According to r²SCAN, the neutral niobium vacancy (site 4 of 6) in Au3Nb13 (Pmmm, orthorhombic) (32-atom cell, Nb-rich growth conditions) has a defect formation energy of 2.94 eV.
According to GGA-PBEsol, the neutral indium vacancy (site 3 of 4) in In4P3Sb (P1, triclinic) (pure-element reservoirs, 32-atom supercell) has a defect formation energy of 2.15 eV.
According to LDA, a neutral Se vacancy (next to 2 Mn and 1 Sn) in MnSnSe4 (C2/m) (36-atom cell, from the pure elements) (remark: doubtful: it includes the strain energy of another functional's geometry) has a defect formation energy of 1.23 eV.
According to r²SCAN, a neutral antimony interstitial in LiMnSb (P4/nmm, tetragonal) (pure-element reservoirs, 24-atom supercell) (remark: doubtful) has a defect formation energy of 2.05 eV.
At the r²SCAN level, a neutral O interstitial in K2CdN12 (C2/m) (45-atom cell, from the pure elements) (remark: doubtful: it includes the strain energy of another functional's geometry) shows a defect formation energy of -0.12 eV.
According to LDA+SOC, a neutral Mg vacancy in MgZnGa6 (P4/mmm) (32-atom cell, from the pure elements) (remark: doubtful: it includes the strain energy of another functional's geometry) has a defect formation energy of 0.74 eV.
According to MACE-MPA-0 (machine-learned potential), a neutral selenium-on-tellurium antisite defect in SeTeW (Pmmn, orthorhombic) (pure-element reservoirs, 24-atom supercell) (remark: doubtful: it includes the strain energy of another functional's geometry) has a defect formation energy of -0.73 eV.
According to WC, the neutral palladium vacancy (next to 4 Mg, 6 Pd and 4 Sc) in Mg2Pd3Sc (P4/mmm, tetragonal) (pure-element reservoirs, 24-atom supercell) (remark: doubtful: it includes the strain energy of another functional's geometry) has a defect formation energy of 2.17 eV.
At the LDA level, a neutral tantalum-on-platinum antisite defect (next to 3 S and 3 Se) in Pt2S2Se4Ta (P3m1, trigonal) (pure-element reservoirs, 36-atom supercell) (remark: doubtful: it includes the strain energy of another functional's geometry) shows a defect formation energy of -0.67 eV.
According to vdW-DF2, the neutral titanium vacancy (site 1 of 3) in AlCu2Ti (P4mm, tetragonal) (pure-element reservoirs, 48-atom supercell) (remark: doubtful: it includes the strain energy of another functional's geometry) has a defect formation energy of 0.63 eV.
According to OFR2, a neutral cadmium interstitial in CdO4Pd3 (Pm-3n, cubic) (pure-element reservoirs, 32-atom supercell) (remark: doubtful: it includes the strain energy of another functional's geometry) has a defect formation energy of 4.40 eV.
According to GGA-PBEsol, a neutral Al vacancy in MgAu8Al2 (P-1) (33-atom cell, from the pure elements) (remark: doubtful) has a defect formation energy of 1.75 eV.
According to MACE-MPA-0 (machine-learned potential), a neutral Nb vacancy (site 2 of 2) in TaNb4C5 (R-3m) (40-atom cell, from the pure elements) has a defect formation energy of 4.71 eV.
According to optB88-vdW, a neutral Rb interstitial in Rb2CN2 (C2/m) (35-atom cell, from the pure elements) (remark: doubtful: it includes the strain energy of another functional's geometry) has a defect formation energy of 3.13 eV.
According to optPBE-vdW, the neutral zirconium vacancy (site 1 of 4) in C4OZr8 (P-4m2, tetragonal) (pure-element reservoirs, 26-atom supercell) (remark: doubtful: it includes the strain energy of another functional's geometry) has a defect formation energy of 4.19 eV.
According to GGA-PBEsol, a neutral carbon interstitial in CaZn (Cmcm, orthorhombic) (24-atom cell, Zn-rich growth conditions) has a defect formation energy of 1.23 eV.